MoNi₄ intermetallic [I4/m] (biaxially strained by -1.5% in the (001) plane) was studied in SevenNet-0 (machine-learned potential), where its E(ε) − E(0) equals 2.545 meV atom⁻¹ and its average in-plane stress (σ_xx + σ_yy)/2 (tensile > 0) equals -2.438 GPa.
Within r²SCAN+rVV10+SOC, MgSbO2F [P21/m] (-1% uniaxial strain along [001]) is found to have an E(ε) − E(0) of 0.396 meV atom⁻¹ and an axial stress under uniaxial loading (tensile positive) of -0.955 GPa.
Pb₃SeSn₂Te₄ [I4mm] (-1.2% strain applied along the [100] axis) was studied in DFT (PBEsol), where its E(ε) − E(0) equals 0.631 meV atom⁻¹ and its axial stress under uniaxial loading (tensile positive) equals -0.542 GPa.
Within r²SCAN+D3(BJ), Sb₂Se₅Sn [P1] (biaxially strained by -0.8% in the (001) plane) is found to have an E(ε) − E(0) of 0.266 meV atom⁻¹ and an average in-plane stress (σ_xx + σ_yy)/2 (tensile > 0) of -0.169 GPa.